Compound & Symmetry & Case & Functional & Remark & Result \\
\hline
Mn1 Ta2 V1 & P2/m, No. 10 & (001) in-plane biaxial strain of -2% & MACE-MPA-0 (machine-learned potential) & - & energy relative to the unstrained cell 12.63 meV/atom; mean in-plane stress, positive in tension -6.676 GPa \\
Cd1 Na1 & Pmmn, No. 59 & under uniaxial strain of +1.2% in the [100] direction & MACE-MPA-0 (machine-learned potential) & doubtful: it relaxed to a cell whose proportions differ from the given one's by over 8% & energy relative to the unstrained cell 0.047 meV/atom; uniaxial stress, positive in tension 0.048 GPa \\
Al1 Ga2 Sb3 & Imm2, No. 44 & under uniaxial strain of +3% in the [100] direction & vdW-DF-cx & doubtful & energy relative to the unstrained cell 6.039 meV/atom \\
8H-silicon carbide & P6$_3$mc, No. 186 & (10-10) in-plane biaxial strain of -1.5% & PBEsol & doubtful & energy relative to the unstrained cell 8.224 meV/atom \\
SnGeO4 & Pmn21 & +4.5% uniaxial strain along [100] & rigid-ion Morse (force field) & - & energy relative to the unstrained cell 21.81 meV/atom; uniaxial stress, positive in tension 14.22 GPa \\
orthorhombic tridymite (silica) & C222$_1$, No. 20 & under uniaxial strain of +0.75% in the [100] direction & PBE & - & energy relative to the unstrained cell 0.045 meV/atom; uniaxial stress, positive in tension 0.404 GPa \\
Sn4S7Se & R3m & -1.6% biaxial strain in the (10-10) plane & PET-MAD-S 1.6 (machine-learned potential) & - & energy relative to the unstrained cell 3.838 meV/atom; mean in-plane stress, positive in tension -1.632 GPa \\
NiSi2 & Fm-3m & -1.5% uniaxial strain along [001] & GFN1-xTB (tight binding) & - & energy relative to the unstrained cell -0.195 meV/atom; uniaxial stress, positive in tension 0.110 GPa \\